α-Al2O3, N_O-Cu_i, charge +1, spin 1/2, about C1 symmetry, nucleus: O with 4 Al at 1.89 to 2.12 Å and 1 Cu at 2.04 Å, 2.04 Å from the atom with the most spin by HSE → smallest-magnitude principal value of the ¹⁷O hyperfine tensor -8.31 MHz, ¹⁷O A-tensor eigenvalue of intermediate magnitude -8.46 MHz, largest-magnitude principal value of the ¹⁷O hyperfine tensor -29.1 MHz, A_iso^core(¹⁷O) 4.96 MHz